DFT results

Crystal	Symmetry	Case	Theory	Remark	Result
transition state in the aqueous oxidation of the Si-Si bond of SiH-Si under the dimer of a nine-atom cage cut from Si(100) and capped with H (a cluster model of silicon) by peracetic acid	-	3 further explicit waters, etchant at 1 mol/L, one-step oxidation; at this point: 2 Si-O bonds form, Si-Si breaks, O-O breaks and 4 H transfers	ωB97M-V/SMD//B3LYP-D4	-	WBI(Si–Si_leaving) 0.77; net atomic charge of the silicon centre from intrinsic atomic orbitals 0.41 e; net atomic charge of the leaving Si from IAO population analysis 0.19 e; Wiberg index of the developing Si···O bond 0.42
the gas-phase dissociative electron attachment e⁻ + SiF(NH2)3 → Si(NH2)3 + F⁻	-	-	r2SCAN-D4//ωB97X-D3(BJ)	not checked against measurements	E_th (thermochemical, 0 K) 3.58 eV
an adlayer of OH on Al/Co-terminated CoAl(110)	-	0.91 nm² cell	RPBE//rev-vdW-DF2	not checked against measurements	E_f per adsorbate at 1.1 nm⁻² (average, referenced to H2O(g) and H2(g)) -0.30 eV; E_f per adsorbate at 4.4 nm⁻² (average, referenced to H2O(g) and H2(g)) -0.43 eV
gas-phase negative ion formation via e⁻ + WO2 → WO + O⁻	-	-	r2SCAN-D4//ωB97X-D3(BJ)	not checked against measurements; a ground state's spin is unsure	E_th (thermochemical, 0 K) 5.84 eV
gaseous TaClBr3⁺	-	cation of: tribromochlorotantalum	ωB97M-V//ωB97X-D3(BJ)	-	multiplicity of the most stable spin state 1
AlN	-	hydrogen replacing nitrogen, q = -2, off-site relaxation to a geometry resembling H_i + neighboring vacancy	r2SCAN	its structure depends on the supercell's size	smallest eigenvalue of the on-site force-constant matrix of H 3.4 eV/Å²; on-site IFC of H (intermediate axis) 5.9 eV/Å²; on-site force constant of H along the stiffest direction 7.9 eV/Å²
4H-SiC:Bi (P63mc, [Bi] = 1.3×10²¹ cm⁻³, 2.78% of Si sites)	-	uncharged dopants in a regular array, each on a quasi-cubic site next to 4 carbon atoms, r2SCAN lattice as before doping, 3m symmetry at the dopant, SOC ignored	LAK on r2SCAN geometries	not checked against measurements; another form is close in energy, and other methods may prefer it; its carriers are neither clearly free nor bound	dopant-induced VB edge shift (host-core reference) -0.008 eV; unfolded spectral weight of the valence band maximum 93 %; VBM weight on Bi 2.3 %; CBM shift upon doping, with host-core alignment -0.161 eV; Bloch character retained by the conduction band edge 89 %; Bi character of the CBM 15 %
NH2* → NH* + H* step on the Si-terminated PtSi(011) slab (axes b < a < c)	-	-	r2SCAN+rVV10//rev-vdW-DF2	the same calculation in rev-vdW-DF2 missed its lab check	forward activation barrier from the adsorbed reactant 2.00 eV
reaction BCl* + H* → HCl* + B* on Mo(110)	-	-	harmonic transition-state theory on optB88-vdW//rev-vdW-DF2	the same calculation in rev-vdW-DF2 missed its lab check on barriers; probably too high; only an estimate, as no saddle converged	log10 of the site-normalized forward rate constant in s⁻¹ at unit coverages, 200 °C -6.9; log10 of the site-normalized forward rate constant in s⁻¹ at unit coverages, 300 °C -3.1; log10 of the site-normalized forward rate constant in s⁻¹ at unit coverages, 400 °C -0.4; log10 k_b (s⁻¹ per site, unit coverages) at 300 °C 11.8
ZrSi	Cmcm	Zr on Si's site paired with one Si vacancy	PBEsol	the same calculation in r2SCAN missed its lab check on diffusion in compounds; a lower path may exist	activation energy for migration along [010] 4.50 eV; activation energy for diffusion along b (formation + migration), stoichiometric crystal at 300 °C 10.33 eV
gaseous POF⁻	-	doublet, anion of: fluorooxophosphorus	ωB97X-D3(BJ)	-	vibrational zero-point energy 0.132 eV
the gas-phase dissociative electron attachment e⁻ + Me2SO → CH3S(O)CH2 + H⁻	-	parent molecule: dimethyl sulfoxide	CCSD(T)//ωB97X-D3(BJ)	not checked against measurements	E_th (thermochemical, 0 K) 3.60 eV
product complex of the gas-phase silylation Ir(EtCp)(chd) + SiH4 → Ir(SiH3)(chd) + EtCpH	-	singlet; EtCpH: 1-ethylcyclopentadiene, chd: 1,3-cyclohexadiene	PW6B95-D3(BJ)//ωB97X-D3(BJ)	not checked against measurements	enthalpy relative to the separated reactants at 298 K -17.8 kJ/mol
Si	-	silicon–antimony complex (Si_i–Sb_Si), charge 0, spin 1/2, about Cs symmetry, nucleus: Si with 4 Si at 2.33 to 2.40 Å, 3.21 Å from the atom with the most spin, mean of 2 alike	r2SCAN on HSE06 geometries	-	site spin magnetisation (Voronoi-cell integration) 0.018 electrons
amorphous InGaZnO4 generated with a cooling rate of 270 K/ps	-	Ga atom (bonded to 4 O; 3.94 Å from the defect) at an O vacancy (charge 0; the missing O was bonded to 2 In and 1 Ga; nearest metals In at 1.7 Å, In at 1.8 Å, Ga at 2.4 Å, Ga at 3.5 Å and In at 3.7 Å)	HSE06 on r2SCAN geometries	such values missed their lab check; a learned potential made the glass; includes a lasting rearrangement of the glass; the sign means little, as η is near 1	⁷¹Ga quadrupole coupling C_Q (eQV_zz/h) -10.1 MHz
single Cu impurity atom in glassy SiOₓ with x = 1.75	-	charge state 0, averaged over cells	DD-PBE0 on r2SCAN geometries	not checked against measurements; the glass is a bond-switching model	activation barrier for moving 10 Å from the ground-state site 0.62 eV
gas-phase reaction SnCl3(NiPr2) → SnHCl3 + iPrN=CMe2	-	-	ωB97M-V//PBE0-D3(BJ)	not checked against measurements	ΔH‡ (298 K), one step 206.7 kJ/mol; Gibbs free energy of activation at 298 K and 1 bar (one step) 210 kJ/mol; Gibbs free energy of activation at 500 K and 1 bar (one step) 211 kJ/mol; Gibbs free energy of activation at 700 K and 1 bar (one step) 212 kJ/mol
an isolated pair of neutral Cl and Fe atoms	-	lowest electronic state found, relative to the separate atoms	scalar-relativistic CCSD(T)	not checked against measurements	two-body interaction energy at 0.5 Å separation 863.3 eV; two-body interaction energy at 0.6 Å separation 500.7 eV; two-body interaction energy at 0.7 Å separation 284.5 eV; two-body interaction energy at 0.8 Å separation 161.3 eV; two-body interaction energy at 0.9 Å separation 96.29 eV; two-body interaction energy at 1 Å separation 60.99 eV
scission of surface-bound Ti(CH3)(NH3)Cl3 into surface-bound Ti(NH3)Cl3 and CH3 on the N/Ti termination of TiN(100)	-	-	rev-vdW-DF2	this method missed its lab check	forward activation barrier from the adsorbed reactant 1.31 eV
fully strained (unrelaxed in-plane) epitaxial Cu layer on Al(111)	-	2-layer film	r2SCAN+rVV10	-	work function Φ 4.44 eV; minimum first-layer–substrate Al distance 2.53 Å; layer-resolved Hirshfeld spin moment per atom of the top layer, absolute value 0.00 μB; d-band center of the top layer relative to the Fermi level -2.31 eV
AlN:In (33.3 cat%), layered hexagonal structure with the layers fixed flat	-	on a wurtzite-phase (0001) template at -1% epitaxial strain, single quasirandom Al32In16N48 supercell	HSE06 on r2SCAN+rVV10 geometries	not checked against measurements	top of the valence band relative to that in the wurtzite film after aligning at the anion sites 0.34 eV; lowest unoccupied eigenvalue with the wurtzite film's set to zero (anion alignment) 0.21 eV
CrB-type NbB	-	-	LAK	not checked against measurements	specific Sharvin conductance, (001) plane 0.570 ×10¹⁵ S/m²; specific Sharvin conductance, (100) plane 0.446 ×10¹⁵ S/m²; specific Sharvin conductance, (010) plane 0.556 ×10¹⁵ S/m²; specific Sharvin conductance, (110) plane 0.460 ×10¹⁵ S/m²; specific Sharvin conductance, (101) plane 0.498 ×10¹⁵ S/m²; specific Sharvin conductance, (011) plane 0.570 ×10¹⁵ S/m²
AlAs	-	hafnium replacing aluminum, charge +1, defect conc. 1E20 cm-3, w/o free-carrier scattering	PBEsol (partly with r2SCAN force constants) + T-matrix and Boltzmann transport	the same calculation in r2SCAN missed its lab check on dopants that give free carriers	lattice thermal conductivity κ_L at 300 K in the mass-only approximation for defect scattering 27.8 W/(m K)
ZnF2(110) slab	-	reaction ZnCl* + F* + HCl(g) → ZnCl2* + HF(g) at a top Zn atom (originally bonded to 5 F), lateral cell area of 1.65 nm²	ωB97M-V//r2SCAN+rVV10	not checked against measurements; a state may be metastable	reaction energy of the ligand's uptake -0.27 eV
CHCC* dissociation into CH* and C2* on Cu(111)	-	-	harmonic transition-state theory on rev-vdW-DF2	this method missed its lab check on barriers	log10 of the rate constant of the forward reaction in s⁻¹ at 200 °C -5.6; log10 of the rate constant of the forward reaction in s⁻¹ at 300 °C -2.4; log10 of the rate constant of the forward reaction in s⁻¹ at 400 °C -0.1; log10 k_b (s⁻¹ per site, unit coverages) at 300 °C 6.9
AlN:Gd (16.7 cat%), layered hexagonal structure with the layers fixed flat	-	on a wurtzite-phase (0001) template at +1% epitaxial strain, single quasirandom Al40Gd8N48 supercell	r2SCAN+rVV10	not checked against measurements	energy referenced to the wurtzite film 368.8 meV per formula unit
unsupported 10-cation-layer slab model of the rutile (P42/mnm) GeO2 (001) surface	-	pristine surface	r2SCAN+rVV10	not checked against measurements	separation of cation layers 1 and 2 (layer 1 outermost, mean of the two faces) 1.051 Å; separation of cation layers 2 and 3 (layer 1 outermost, mean of the two faces) 1.692 Å; separation of cation layers 3 and 4 (layer 1 outermost, mean of the two faces) 1.306 Å; separation of cation layers 4 and 5 (layer 1 outermost, mean of the two faces) 1.529 Å; separation of cation layers 5 and 6 (layer 1 outermost, mean of the two faces) 1.361 Å
O dangling bond (backed by one Al) near the interface of amorphous Al2O3 on monolayer WSe2	-	within non-crystalline Al2O3, 1.2 Å from interface no. 2	HSE06+D3(BJ)	one site in one model; shallow levels aren't counted; the defect moves or rebonds away from this site	lowest-energy charge state throughout the monolayer WSe2 gap -1 e
the gas-phase ion-pair formation e⁻ + MgMe(OH) → Mg(OH)⁺ + CH3⁻ + e⁻	-	-	PBE0-D3(BJ)//ωB97X-D3(BJ)	not checked against measurements	E_th (thermochemical, 0 K) 10.21 eV
a-InGaO (In:Ga = 1:5)	-	Ga atom (neighbours O at 1.83, 1.84, 1.85 and 1.86 Å; nearest metal Ga at 3.01 Å; 6.86 Å from the defect) at an O vacancy holding one H (charge 0; as H on metal; the missing O was bonded to 1 In and 2 Ga; nearest metals Ga at 1.8 Å, In at 2.1 Å, Ga at 2.7 Å, Ga at 3.5 Å and Ga at 3.6 Å)	LAK on r2SCAN geometries	not checked against measurements; a learned potential made the glass; it may ionize in a larger cell; the isotropic part lacks core polarization; this form is never the stable one in HSE06	⁶⁹Ga isotropic HFC constant 248 MHz; smallest-magnitude principal component of the ⁶⁹Ga HFC tensor 243 MHz; principal ⁶⁹Ga HFCC (middle in magnitude) 244 MHz; principal ⁶⁹Ga hyperfine coupling constant of largest magnitude 256 MHz
HfF4(100) slab	-	reaction Hf* + 4 F* + 4 SiH4(g) → Hf vacancy + HfH4(g) + 4 SiH3F(g) at a top Hf atom (originally bonded to 6 F), lateral cell area of 1.52 nm²	r2SCAN+rVV10	this method missed its lab check on which materials etch	net reaction energy per atom removed 8.65 eV
fully strained (unrelaxed in-plane) epitaxial Al layer on Pt(111)	-	-	rev-vdW-DF2	the same calculation in r2SCAN+rVV10 missed its lab check on wetting	energy cost per film atom of growing monolayer 1 from strain-free bulk metal (negative when wetting is favoured) -1.12 eV; formation energy per atom of monolayer 2 relative to the unstrained bulk metal -0.18 eV; formation energy per atom of monolayer 3 relative to the unstrained bulk metal 0.05 eV; change in surface energy on adding the first monolayer, relative to the bulk metal -2.65 J/m2; per-atom atomization energy of the first adsorbed monolayer, to free atoms and the bare substrate 4.47 eV; energy per film atom to move the first monolayer from on top of the substrate to just below its top layer -1.08 eV